| Crystal | Symmetry | Case | Theory | Result |
|---|---|---|---|---|
| monoclinic HfZr<sub>3</sub>C<sub>2</sub>N<sub>2</sub> | No. 8 | -4.5% isotropic strain within the (001) plane | PET-OMAD-S (machine-learned potential) | elastic strain energy 84.95 meV per atom; mean in-plane stress σ<sub>∥</sub> (positive = tensile) -27.08 GPa |
| tetragonal ordered HgSe<sub>0.5</sub>Te<sub>0.5</sub> | No. 115 | shear strain of +5.4% between the [110] and [001] directions | PET-OMat-S+D3(BJ) (machine-learned potential) | elastic strain energy 3.527 meV per atom; tangential stress 0.751 GPa |
| GeBiSbTe4 | - | two-dimensional structure, +1% biaxial strain in its plane | SevenNet-l3i5 (machine-learned potential) | elastic strain energy 1.148 meV per atom; mean in-plane 2D stress (positive = tensile) 0.783 N/m |
| monoclinic LiAgGeS<sub>3</sub> | No. 4 | +2% isotropic strain within the (001) plane | PBE | elastic strain energy 3.404 meV per atom; mean in-plane stress σ<sub>∥</sub> (positive = tensile) 1.253 GPa |